Computed values

[DFT (r2SCAN)] Mn3Ir3Ge2B (P-62m): formation energy = -0.2 eV atom⁻¹
[r²SCAN+rVV10] Tl2MnSnSe4 (I-42m): formation energy = -0.6 eV atom⁻¹
[r²SCAN+U] MnCuNa2O4 (C2/m): formation energy = -1.7 eV atom⁻¹
[DFT (PBE)] Co2Mn2As3S (Pm): formation energy = -0.3 eV atom⁻¹
[r²SCAN+U] Co2NaAs3O10 (P-1): formation energy = -1.5 eV atom⁻¹
[r²SCAN+rVV10] germanium disulfide (P4_2/nmc): formation energy = -0.4 eV atom⁻¹; vs lab value: GeS2 (phase not stated): formation enthalpy -125.4 kJ/mol (298 K)
[r²SCAN+rVV10] WCu2S7 (P2_1): formation energy = -0.3 eV atom⁻¹
[r²SCAN+rVV10] Sn4Cs2Se9 (P1): formation energy = -0.7 eV atom⁻¹
[DFT (r2SCAN)] Zr8O (Fm-3m): formation energy = -0.6 eV atom⁻¹
[r²SCAN+rVV10] CdCa2S3 (Immm): formation energy = -1.9 eV atom⁻¹
[DFT (r2SCAN)] SnS2 (P42/nmc): formation energy = -0.4 eV atom⁻¹; vs lab value: SnS2 (P-3m1): formation enthalpy -153.6 kJ/mol (298 K)
[r²SCAN+U+rVV10] Cs2NiCl5 (P4/mmm): formation energy = -1.5 eV atom⁻¹
[DFT (r2SCAN)] Zn5PtMg2Ba2 (P4mm): formation energy = -0.3 eV atom⁻¹
[r²SCAN+rVV10] CaP4O11 (P2_1/c): formation energy = -2.5 eV atom⁻¹
[r²SCAN+rVV10] uranyl hydroxide (P2_1/c): formation energy = -2.3 eV atom⁻¹; vs lab value: formation enthalpy -1531.4 kJ/mol (γ, monoclinic, 298.15 K)
[r²SCAN+rVV10] lithium hydroxide chloride (Pmma): formation energy = -1.8 eV atom⁻¹